Computed values

crystal, symmetry, case, theory, remark, result
Si (silicon), Fd-3m, "ordered alloy with C substituting for 1 of 16 Si atoms, charge-neutral Si15C cell with F-43m symmetry, under [111] uniaxial tensile stress, remaining stresses zero", DFT-PBEsol, the structure may change to another form before the highest stress, true tensile stress (at 22.5% tensile strain) 16.2 GPa
NiAl (nickel monoaluminide), Pm-3m, under [100] uniaxial tensile stress, DFT-PBEsol, -, true tensile stress (at 1% tensile strain) 1.04 GPa; true tensile stress (at 2.5% tensile strain) 2.35 GPa; true tensile stress (at 5% tensile strain) 4.08 GPa; true tensile stress (at 7.5% tensile strain) 5.53 GPa; true tensile stress (at 10% tensile strain) 6.82 GPa; true tensile stress (at 12.5% tensile strain) 7.96 GPa